Simulation summary

Cr1 Fe4 Na3 O9 [C2/c, no. 15] by r2SCAN+rVV10 -> largest atom-resolved magnetic moment 3.53 μ_B, spontaneous magnetization 0.00 T, magnetic energy difference ΔE = E_other − E_FM (lowest-energy other order) -326 meV per magnetic atom
Co2SiO4 [Imma] by HSE06 hybrid DFT -> largest atom-resolved magnetic moment 2.63 μ_B, spontaneous magnetization 0.00 T, magnetic energy difference ΔE = E_other − E_FM (lowest-energy other order) -23 meV per magnetic atom [lab value: Co2SiO4 (olivine, Pnma): ordered moment 3.3 μB (for Co, neutron diffraction)]
Nb2 O6 Sc1 [P2₁/c, no. 14] by r2SCAN meta-GGA (remark: the magnetic order is undecided) -> largest atom-resolved magnetic moment 0.22 μ_B, spontaneous magnetization 0.10 T, absolute DOS spin polarization at E_F 70 %, magnetic energy difference ΔE = E_other − E_FM (lowest-energy other order) 2 meV per magnetic atom
O32 V1 Y15 [Cm, no. 8] by r2SCAN meta-GGA (remark: the magnetic order is undecided) -> largest atom-resolved magnetic moment 1.58 μ_B, spontaneous magnetization 0.04 T, magnetic energy difference ΔE = E_other − E_FM (lowest-energy other order) 0.0 meV per magnetic atom